First-principles data

* cubic ruthenium silicide (RuSi) (space group #221), Co dissolved, element-rich limits at μ_i = μ_i(pure element) or where a vacancy formation energy reaches zero, other compounds neglected: r2SCAN (remark: this method missed its lab check; a structure wasn't relaxed in its final electronic state; may not be converged with the cell's size; this route is in doubt) equilibrium activation energy Q for diffusion via Si vacancies in the Ru-rich limit, measured from its lowest-energy site 3.54 eV, Si-rich equilibrium activation enthalpy of diffusion via V_Si, with its most stable site as the zero of energy 4.35 eV
* orthorhombic zirconium silicide (ZrSi2) (space group #63), Al dissolved, element-rich limits at μ_i = μ_i(pure element) or where a vacancy formation energy reaches zero, other compounds neglected: RPBE on r²SCAN geometries (remark: the same calculation in r2SCAN missed its lab check) equilibrium activation energy Q for diffusion via Si vacancies in the Zr-rich limit, measured from its lowest-energy site 1.23 eV, Si-rich equilibrium activation enthalpy of diffusion via V_Si, with its most stable site as the zero of energy 2.06 eV